DFT results

[RPBE] Ag at the Σ5 (310)[001] symmetric tilt grain boundary in bcc Mo, one solute atom per 0.78 nm² (remark: the same calculation in r2SCAN missed its lab check): segregation energy from a substitutional site in bulk Mo (negative if bound) (most stable site) = -0.70 eV